Simulation summary

r2SCAN molecular dynamics run on BN [#216], primary knock-on boron atom, bonded to 4 N, 184-atom cell at 0 K (remark: not checked against measurements; the damage lies in a narrow window, as a stronger kick left none) finished: minimum Ed over 10 tried directions, any surviving damage = 26.0 eV, lowest TDE for a Frenkel defect, not necessarily of the recoiling atom, of 10 directions sampled = 26.0 eV
r2SCAN+rVV10 run on α-cristobalite SiO₂(101) with a single-silanol density of 4.9 nm⁻², band of the O-H stretch of weakly hydrogen-bonded OH bonded to Si (one mode per cell) at the reacting site before the step O-Hf(C5H5)(OH)2* + H2O → O-Hf(OH)3* + CpH (earlier: HfCp(NMe2)3 binds at O-H and loses NMe2 as HNMe2, then H2O replaces the grafted group's NMe2 with OH, releasing HNMe2 (twice)), 1.6 nm² surface cell (remark: such values missed their lab check in r2SCAN+rVV10) finished: ω_harm = 3657 cm-1, vibrational wavenumber in the harmonic approximation with hydrogen exchanged for deuterium = 2664 cm-1
HSE06-D3(BJ)//r2SCAN+rVV10 run on ZrO₂(001) (monoclinic phase), hydroxylated with 7.5 bridging OH/nm², etch step *Zr + *OH + HF(g) + H2O(g) → *Zr-F + H2O(g) + H2O(g) (HF turning OH into H2O, with H2O as the proton's relay), cell area 1.07 nm² (remark: not checked against measurements) finished: energy of co-adsorption of both molecules prior to reaction (exothermic negative) = -1.46 eV, ΣE(isolated products) − ΣE(isolated reactants) = 0.03 eV, reaction energy from separated reactants to separated products at the most favorable site found = -0.42 eV, energy of reaction from infinitely separated reactants to surface-bound products prior to desorption = -1.15 eV
RPBE run on W [Im-3m], ordered alloy with Mo on 1 of 16 W sites, neutral W15Mo cell of symmetry Pm-3m finished: average lattice parameter a referred to the host unit cell = 3.194 Å
rev-vdW-DF2 run on clean Cu(110), ordered monolayer of the phosphonic acid C10H6F17O3P (R-PO(OH)2 → RPO3H* + ½ H2, R = 1H,1H,2H,2H-perfluorodecyl), 1-molecule cell, 2.79 molecules/nm² (remark: this kind of calculation missed its lab check) finished: adlayer thickness from the outermost atom of the uncoated surface to that of the adsorbates, disregarding hydrogen = 12.8 Å
rev-vdW-DF2 run on the reaction SiH2I2* → SiH2I* + I* on Ru/Si-terminated CsCl-type RuSi(110) precovered with 5.1 I per nm², 0.97 nm² cell (remark: this method missed its lab check on clean surfaces' barriers; the barrier may be too low, as DFT didn't follow the whole path; it binds differently on the clean surface; the clean surface's value is doubtful) finished: change in transition-state energy from the clean surface, with both energies relative to the gas = 1.89 eV
HSE06 hybrid DFT run on In3AlAs4 [P-43m], vanadium (V, which isn't a vacancy) on In's site, an ordered alloy, with the pure elements as reservoirs (remark: a hybrid suits this metal reservoir poorly; not checked against measurements) finished: E_form (EF at midgap) = -0.06 eV, most stable charge state with the Fermi level at midgap = 0.00 e, defect formation energy ΔHD,q (q = 0, EF = EV) = -0.06 eV
HSE06 hybrid DFT run on zircon-type HfSiO₄, Ti replacing Hf neighboring Y replacing Hf, charge 0, spin 1/2, about C1 symmetry, nucleus: O with 1 Si at 1.67 Å, 1 Ti at 2.18 Å and 1 Y at 2.33 Å, with the most spin finished: principal component of A(¹⁷O) with the smallest absolute value = 12.5 MHz, principal component of A(¹⁷O) with the second-largest magnitude = 16.2 MHz, ¹⁷O HFC principal value Aii (greatest in magnitude) = -234 MHz, core-polarization contribution to the ¹⁷O isotropic hyperfine coupling constant = 70.3 MHz
ωB97M-V/C-PCM//B3LYP-D4 run on HBr attack on an InCl₂(H₂O)-SbH₂ cluster representing InSb with In–Sb bond rupture in aqueous medium, pathway via initial coordination of the entering group to the metal, an alternative to the lowest one located, 3 additional explicit waters, preassembled etchant at 1 mol/L (remark: this method missed its lab check; the metal has fewer neighbors than in many solids, so may react far more easily than its film; the metal may hold too few waters; ωB97M-V's barriers on metals are below measured ones) finished: Gibbs energy of activation at 25 °C taken as the largest increase from the reactants or any preceding minimum = 81.0 kJ/mol
r2SCAN on HSE06 geometries run on HfO₂ [#29], F replacing O neighboring Zr replacing Hf, 0 charge state, spin-1/2, at the O site with 3 Hf neighbors at an average distance of 2.10 Å, near-C1 symmetry (remark: the electron may be partly the host's own) finished: spin population summed over all F atoms = 0.02 electrons, spin population summed over all Hf atoms = 0.23 electrons, spin population summed over all O atoms = 0.28 electrons, spin population summed over all Zr atoms = 0.46 electrons
HSE06 on r2SCAN geometries run on a-InGaZnO₄ at a low density of 5.24 g/cm³, Zn atom (bonded to 3 O; to 4 O without the defect; 1.60 Å from the defect) at an O vacancy with one H 3.1 Å away (charge -1; as H on metal; the missing O was bonded to 1 In, 2 Ga and 1 Zn; the metals nearest to the vacant site are Zn at 1.6 Å, In at 2.0 Å, Ga at 2.3 Å, In at 3.2 Å and Ga at 3.4 Å) (remark: such values missed their lab check; a learned potential made the glass; it may ionize in a larger cell; metals trap two of the electrons, and in HSE06 such forms are almost never as stable as charge +1) finished: electric quadrupole interaction constant C_Q(⁶⁷Zn) = 17.8 MHz
r2SCAN meta-GGA run on V_O defect in the vicinity of the interface between HfO₂ and the Ga-terminated (001) surface of GaAs, 0.4 Å into the amorphous HfO2 from interface 2, the lower cation-terminated (001) face of GaAs against HfO2, at a site bonded to 2 Ga + 1 Hf, Fermi level at the VBM of GaAs, against O2 molecules (remark: one site in one model; not checked against measurements) finished: E_form(q = +1) = 4.62 eV, E_form(q = 0) = 4.18 eV, E_form(q = -1) = 5.63 eV, E_form(q = -2) = 7.00 eV
r2SCAN meta-GGA run on Ge at the Cu/TiN coincidence phase boundary with (111) planes facing each other and Ti-terminated TiN, one solute atom per 0.66 nm², with TiN strained -2.4% and -2.4% to fit a 4:3 surface-cell match at 30° rotation (remark: not checked against measurements; an idealized interface, with no sites tried inside the TiN; the conductor would break within itself first) finished: solute segregation energy to the free TiN fracture surface relative to a substitutional site in bulk Cu (negative if bound) = -0.84 eV
r2SCAN meta-GGA run on zinc-doped AlP (F-43m) with a dopant concentration of 7.6×10²⁰ atoms/cm³ (3.12% of the aluminum replaced), periodic charge-neutral doping, pristine r2SCAN lattice constants, SOC not included (remark: the same calculation in HSE06 missed its lab check) finished: hole optical effective mass = 0.655 m_0, plasma energy Ep without background dielectric screening = 1.26 eV
r2SCAN on HSE06 geometries run on tetragonal SrTiO3 [I4/mcm], Ag on Ti's site, charge -1, spin 1, about C1 symmetry, nucleus: Ag with 6 O at 2.07 to 2.09 Å, part of the defect and with the most spin (remark: some of the distortion may be the host's own) finished: integrated spin magnetization in the atom's Voronoi volume = 0.818 electrons
binary-encounter-Bethe (BEB) theory on Hartree-Fock orbitals with an ωB97M-V threshold run on gaseous InH2(SiMe3), name: dihydrido(trimethylsilyl)indium (remark: this method missed its lab check) finished: total electron-impact ionization cross section at the peak = 17.0 Å²